Simulation summary

[BEEF-vdW on rev-vdW-DF2 geometries] clean (10-10) facet of GaN, ordered monolayer of the phosphonic acid C7H9O3P (R-PO(OH)2 → RPO3H* + H*, R = benzyl, H* on a surface anion), 2.43 molecules per square nanometre, with 2 in the computational cell (remark: not checked against measurements; protons moved, so the layer isn't quite the equation's product): grafting energy per molecule from the vapour onto the ungrafted surface (favourable when negative) = -5.14 eV
[r2SCAN with HSE06 band edges] rhombohedral barium titanate, substitutional arsenic on the oxygen site, at the chemical-potential limit giving the lowest formation energy, Δμ(As) = -0.18 eV, Δμ(O) = -4.18 eV (elemental references) (remark: an unsure finite-size correction; not checked against measurements): E_f(q = +7, EF = E_VBM) = -8.34 eV, E_f(q = +6, EF = E_VBM) = -7.11 eV
[DD-r2SCAN] HfZrO4 in Pc, Ta on Hf's site next to a vacancy of Zr, an ordered alloy, in its lowest form at each charge (remark: not checked against measurements): ΔV_rel (q = -3, EF = EV) = 6.1 Å^3, ΔV_rel (q = -3, EF = EC) = -0.4 Å^3, slope of defect formation energy vs. (001) biaxial tensile strain, charge state -3, Fermi level at VBM = -54 meV/%, dE^f/dε under [100] uniaxial tension, charge state -3, EF = EV = 53 meV/%
[r2SCAN+rVV10//rev-vdW-DF2] surface dissociation step H2(ad) → 2 H(ad) on molybdenum(110) with a pre-existing iodine coverage of 6.2 atoms per nm², slab area 1.12 × 10⁻¹⁴ cm² per cell (remark: the same calculation in rev-vdW-DF2 missed its lab check on clean surfaces' barriers): intrinsic activation energy of the surface step, from the adsorbed reactant = 0.05 eV, reverse activation barrier from the separately adsorbed products = 1.24 eV, transition-state energy relative to the gas-phase reactant = -0.20 eV, ΔΔE_TS (covered − clean, each vs. gas phase) = 0.25 eV